First-principles data

W(110) (clean surface), reaction Hf(NMe2)4 → C8H23HfN4* + H* (by C-H scission; Hf(NMe2)4 = tetrakis(dimethylamido)hafnium) at a full inhibitor layer of isopropanol (bound by iPrOH → C3H7O* + ½ H2; 4.0 per nm²), less one molecule per cell,, lateral cell area 1.48 nm², under 10 Pa of gas; transition-state theory on rev-vdW-DF2//r2SCAN+rVV10 (remark: not checked against measurements; assumes that the H is carried off; from a constrained structure, not a true saddle; with estimated vibrations); log10 of the net rate per site in s⁻¹, ignoring competing reactions (150 °C) -10.6; log10 of the net rate per site in s⁻¹, ignoring competing reactions (250 °C) -9.9; log10 of the net rate per site in s⁻¹, ignoring competing reactions (350 °C) -9.3
surface dissociation step AlH(CH3)2* + * → Al(CH3)2* + H* on Al/Ir-terminated IrAl(110); r2SCAN+rVV10//rev-vdW-DF2 (remark: this method puts whole depositions too far uphill; a bond is so stretched that an adsorbate may be little more than its pieces); reaction energy (each species adsorbed separately) -0.11 eV
In-Ga-Zn oxide (amorphous, 1:1:2 metal atomic ratio), O atom (bonded to 2 In and 2 Zn at 2.02 to 2.21 Å), quenched structure 6, no defects; HSE06 on r2SCAN geometries (remark: such values missed their lab check; a learned potential made the glass); quadrupole coupling C_Q of ¹⁷O -3.65 MHz
F-43m SiGe containing 7.3×10²⁰ cm⁻³ of Sb_Ge defects (3.12% of Ge sites), ordered alloy, periodic neutral dopants on -43m-symmetry sites, pristine r2SCAN cell; r2SCAN meta-GGA (remark: not checked against measurements); mean nearest-neighbor distance of Sb 2.569 Å; displacement of Sb from the lattice site 0.00 Å; mean nearest-neighbor distance of the replaced atom in the undoped host 2.402 Å
Ru(0001) (clean surface), reaction [C6H17N2Si]* + Hf(OtBu)4 → OtBu* + [C6H17N2Si]Hf(OtBu)3* (Hf(OtBu)4 = tetrakis(tert-butoxo)hafnium) at a full inhibitor layer of bis(dimethylamino)dimethylsilane (bound by SiMe2(NMe2)2 → SiC6H17N2* + ½ H2; 1.9 per nm²), lateral cell area 1.57 nm², under 10 Pa of gas; transition-state theory on rev-vdW-DF2//r2SCAN+rVV10 (remark: not checked against measurements; a structure isn't fully relaxed; from a constrained structure, not a true saddle; with estimated vibrations); log10 of the rate constant of the reaction from the adsorbed state in s⁻¹ (250 °C) -29.7
tetragonal (P42/nmc) Hf0.5Zr0.5O2 with Ce on 6.25% of the cation sites, clamped to the polar phase's (111) plane at +1% biaxial strain, in its own lowest orientation, one quasi-random Hf15Zr15Ce2O64 cell; r2SCAN+rVV10; effective coordination number of Ce 7.5; mean bond length of Ce 2.295 Å; effective coordination number of Hf 6.4; mean bond length of Hf 2.138 Å; effective coordination number of Zr 6.5; mean bond length of Zr 2.155 Å
WCl5 adsorbed on chlorinated rutile TiO2(110), with 2.6 terminal Cl and 2.6 bridging Cl per nm², coverage 0.87 per nm², intact; r2SCAN+rVV10 (remark: the gap nearly closes, so it's sensitive to the cell and method); net Bader charge on the adsorbate -0.01 e; vacuum level shift on adsorption 0.17 eV; magnitude of the adsorbate's Hirshfeld spin moment 0.94 μB
gallium zinc oxide (amorphous, 1 Ga per 2 Zn), O atom (bonded to 2 Ga and 2 Zn; 3.03 Å from the defect) at an O vacancy (charge 0; the missing O was bonded to 2 Ga and 1 Zn; nearest metals Ga at 1.5 Å, Ga at 1.6 Å, Zn at 2.0 Å, Zn at 2.7 Å and Zn at 3.6 Å); r2SCAN meta-GGA (remark: such values missed their lab check; a learned potential made the glass; the sign means little, as η is near 1); quadrupole coupling C_Q of ¹⁷O 2.62 MHz; field-gradient asymmetry η 0.94
indium-doped wurtzite ZnO (4.17% of the cation sites) with 2.08% compensating cation vacancies, stress-free, one Zn45In2O48 SQS, most favourable unconstrained ferroelectric reversal path identified in a cell of 48 f.u.; r2SCAN+rVV10 (remark: not checked against measurements); switching barrier 54.0 meV per formula unit
the gas-phase reaction AlMe2Cl + HF → AlMeFCl + CH4; transition-state theory on ωB97M(2)//PBE0-D3(BJ) (remark: not checked against measurements; the reactants first form a complex; the barrier from the reactants' complex may be much higher); log10 of the rate per molecule in s⁻¹ under 100 Pa of the co-reactant (200 °C) 4.4; log10 of the rate per molecule in s⁻¹ under 100 Pa of the co-reactant (300 °C) 4.2; log10 of the rate per molecule in s⁻¹ under 100 Pa of the co-reactant (400 °C) 4.0
initially clean bixbyite Y2O3(111) after adsorption of 0.5 HF/nm², surface unit cell of 1.94 nm²; r2SCAN+rVV10 (remark: from a provisional projection); mean H-O ICOHP (added H bonded to 1 O) -9.36 eV; mean H-O bond order ICOBI (added H bonded to 1 O) 0.82
In-Ga-Zn oxide (amorphous, 2:1:1 metal atomic ratio), Zn atom (bonded to 4 O; 3.81 Å from the defect) at interstitial H (charge -1; as H on metal; nearest metals Zn at 1.6 Å, In at 2.1 Å, Ga at 2.7 Å, Zn at 2.8 Å and In at 3.2 Å); LAK on r2SCAN geometries (remark: such values missed their lab check; a learned potential made the glass; usually not the lowest form at this charge); quadrupole coupling C_Q of ⁶⁷Zn -38.0 MHz